DFT results

Crystal & Symmetry & Functional & Result \\
\hline
Ti$_3$InB & Pm$\bar{3}$m, cubic & r²SCAN & Fermi-level DOS projected onto Ti 3d orbitals (per eV per Ti atom) 0.45; Fermi-level DOS projected onto In 5s orbitals (per eV per In atom) 0.00; Fermi-level DOS projected onto In 5p orbitals (per eV per In atom) 0.007; Fermi-level DOS projected onto B 2p orbitals (per eV per B atom) 0.029 \\
Cs$_4$KMg$_3$F$_{12}$ & Im$\bar{3}$m, cubic & r²SCAN & Fermi-level DOS projected onto F 2p orbitals (per eV per F atom) 1.41 \\